Mg<sub>8</sub>SbP<sub>3</sub>N<sub>12</sub> in Cm, #8 was studied in HSE, where its calculated band-gap energy (incl. SOC) equals 3.90 eV.

CsSeS in P-1 was studied in r²SCAN+rVV10, where its heat of formation equals -0.8 eV/atom.

Within HSE, TlLaO3 in P63cm is found to have a calculated smallest direct band-gap energy E<sub>g</sub>,dir of 2.47 eV.

Within HSE, orthorhombic barium germanate is found to have a calculated smallest direct band-gap energy E<sub>g</sub>,dir of 5.58 eV, a calculated band-gap energy (incl. SOC) of 5.49 eV, a crystal density of 4.98 g/cm^3 and an energy relative to competing phases of 24 meV atom⁻¹. In the lab, BaGeO3 (hexagonal) shows a density of 4.73 g/cm³.

Within the study of a defect (r²SCAN, against HSE06's band edges, with one trapped carrier's self-interaction removed), Cl<sub>i</sub> in Ba<sub>2</sub>GeO<sub>4</sub> (barium orthogermanate) in Pna2<sub>1</sub>, #33 is found to have a defect formation energy at mid-gap under the most favorable growth conditions of 2.41 eV and a mid-gap formation enthalpy ΔH<sub>f</sub> of the Cl interstitial (Δμ_Cl = 0 relative to the element) of 0.66 eV.

Within r²SCAN, a (0 0 1)-oriented surface of Rb<sub>4</sub>Sc<sub>14</sub>Se<sub>14</sub>S<sub>7</sub> in C2/m, #12 is found to have a surface formation energy of 0.2 J m-2.

Within TASK, CaAl<sub>3</sub>C<sub>2</sub>N in P6<sub>3</sub>/mmc, #194 is found to have an excess of the minimum direct energy gap over E<sub>g</sub> (DFT, TASK functional) of 0.86 eV.

A (0 1 1)-oriented surface of Y<sub>3</sub>Sc<sub>7</sub>O<sub>14</sub> in Amm2, #38 was studied in r²SCAN, where its surface formation energy equals 1.5 J m-2.